## monoclinic Tl3La2ScTe6 (C2/m, No. 12)
r²SCAN+rVV10 results
minimum Sc–Te interatomic distance: 2.98 angstrom
minimum La–Te interatomic distance: 3.20 angstrom
minimum Tl–Te interatomic distance: 3.40 angstrom

## KNaPaBr6 (P-31c)
HSE06 results
calculated E_g^dir: 3.40 eV

## monoclinic Sc3Ni2Sn4 (C2/m, No. 12)
r²SCAN results
mean ε2 over 800–2500 nm (interband only, no Drude term): 27

## rhombohedral K2Ta4O11 (R-3c, No. 167)
r²SCAN results
E above hull: 0.0 meV/atom
atomisation energy per atom: 6.83 eV per atom
crystal density: 7.71 g/cm³
ΔH_f (incl. SOC): -3.018 eV per atom

## monoclinic AgBiVO5 (C2/c, No. 15)
r²SCAN results
number of electrons in occupied 4d states per Ag atom: 9.9
occupied Ag 4d band center relative to the Fermi level: -1.71 eV
number of electrons in occupied 6s states per Bi atom: 1.4
occupied Bi 6s band center relative to the Fermi level: -8.71 eV
number of electrons in occupied 6p states per Bi atom: 1.1
occupied Bi 6p band center relative to the Fermi level: -5.18 eV

## triclinic C40H24F4N2O8Ru2 (P-1, No. 2)
r²SCAN+rVV10 results
zz component of the N electric-field-gradient tensor in its principal axis system: -6.57 ×10²¹ V/m²
EFG asymmetry (N): 0.09
unsigned quadrupole coupling constant (QCC) of N: 3.25 MHz
highest nuclear quadrupole resonance frequency of nitrogen: 2.50 MHz
zz component of the Ru electric-field-gradient tensor in its principal axis system: 3.97 ×10²¹ V/m²
EFG asymmetry (Ru): 0.27

## SmMoO4F (P21/c)
r²SCAN results
C44: 29.8 GPa
C55: 40.1 GPa
C66: 34.6 GPa
C15: -3.9 GPa
C25: 4.0 GPa
C35: -13.4 GPa

## monoclinic C14H19ClO (P21/m, No. 11)
r²SCAN+rVV10 results
m_h* (∥ a): 24 m_0